orthorhombic copper metagermanate, +3% [001]/[100] shear strain by rev-vdW-DF2 => N(E) within ~0.2 eV of EF 0.250 states/eV per atom, spin polarization near EF -42.93 %, highest spin moment of any atom 0.591 Bohr magnetons, strain-induced change in total energy 0.808 meV atom⁻¹, shear stress 0.685 GPa
TiWO5 (space group Amm2), -3% biaxial strain in the (010) plane by DFT (r2SCAN) => N(E) within ~0.2 eV of EF 0.070 states/eV per atom, mean in-plane stress (negative in compression) -16.31 GPa
orthorhombic Al5CoRuTa (space group #25) by DFT (PBEsol) => N(E) within ~0.2 eV of EF 0.276 states/eV per atom, modulus of rigidity (Hill average) 48.33 GPa, aggregate Young's modulus Y (VRH) 131.6 GPa, Poisson's ratio (Hill) 0.361, longitudinal sound speed in the polycrystalline material 5.642 km/s, vt (polycrystal) 2.628 km/s
AuIn2 (space group Fm-3m), -1.5% biaxial strain in the (110) plane by HISS+SOC => N(E) within ~0.2 eV of EF 0.263 states/eV per atom, Fermi velocity averaged over the Fermi surface 13.60 10⁵ m/s, mean in-plane stress (negative in compression) -1.391 GPa
rhombohedral Ge4NiPd2 (space group #166), in the unit cell of Pd2NiSn4 by DFT (PBEsol) => N(E) within ~0.2 eV of EF 0.521 states/eV per atom
orthorhombic AlCoMoRu (space group #47), in the unit cell of TaRuCoAl by DFT (LDA) => N(E) within ~0.2 eV of EF 0.759 states/eV per atom, Fermi velocity averaged over the Fermi surface 3.366 10⁵ m/s, spin polarization near EF 28.52 %, highest spin moment of any atom 1.128 Bohr magnetons, magneto-crystalline anisotropy energy per atom (positive values indicate an easy axis) 0.082 meV atom⁻¹, magnetocrystalline anisotropy energy density (positive for an easy axis) 0.993 MJ/m³
tetragonal FePdSc4 (space group #123), in the unit cell of Sc4FeCo by WC => N(E) within ~0.2 eV of EF 0.871 states/eV per atom
Mn4N (space group Pm-3m) by DFT (LDA) (remark: doubtful: the run may have ended in a false, metastable or unconverged electronic or spin state) => N(E) within ~0.2 eV of EF 1.426 states/eV per atom, highest spin moment of any atom 0.000 Bohr magnetons; vs experiment: ordered moment 3.53 μB (ε, for Mn, 300 K, corner site Mn I (0,0,0), neutron diffraction)
LuMn2Sn2 (space group I4/mmm) by DFT (r2SCAN) (remark: not the ground state) => N(E) within ~0.2 eV of EF 0.650 states/eV per atom, highest spin moment of any atom 3.854 Bohr magnetons
tetragonal Co3Si5Ta (space group #119) by r2SCAN+rVV10 => N(E) within ~0.2 eV of EF 0.284 states/eV per atom
FeNiAs (space group P-62m) by DFT (LDA) => N(E) within ~0.2 eV of EF 0.783 states/eV per atom, spin polarization near EF -68.27 %, highest spin moment of any atom 1.420 Bohr magnetons
Zr2InN (space group P63/mmc) by r2SCAN+rVV10 => N(E) within ~0.2 eV of EF 0.401 states/eV per atom